According to r2SCAN, polar orthorhombic (Pca21) Hf0.5Zr0.5O2 with Ga on 12.5% of the cation sites and compensating vacancies on 3.12% of the O sites (clamped to the polar phase's (001) plane at 0% biaxial strain, in its own lowest orientation, one quasi-random Hf14Zr14Ga4O62 cell) (remark: not checked against measurements) has a pseudocubic lattice parameter, shortest axis of 5.027 Å, an intermediate pseudocubic lattice parameter of 5.075 Å and a long-axis lattice parameter of the pseudocubic cell of 5.272 Å.